Simulation summary

crystal	symmetry	system	method	defect formation enthalpy ΔH_f [eV]
Sc3AlN4	P4/mmm	neutral vacancy on the Sc sublattice (VSc) (site 2 of 2), 32-atom cell, from the pure elements	MACE-MPA-0 (machine-learned potential)	8.3